Calculated properties

Si(NH$_{2}$)F$_{3}$ (C222$_{1}$, orthorhombic)
functional: r2SCAN+rVV10
net magnetic moment μ: 0.00 Bohr magnetons per atom

La2ZnSi3O10 (P-1)
functional: r2SCAN
net magnetic moment μ: 0.00 Bohr magnetons per atom

Li$_{2}$BeC (P3m1, trigonal)
functional: r2SCAN
net magnetic moment μ: 0.00 Bohr magnetons per atom

TiMoNi$_{6}$ (P$\bar{6}$m2, hexagonal)
functional: PBEsol
net magnetic moment μ: 0.00 Bohr magnetons per atom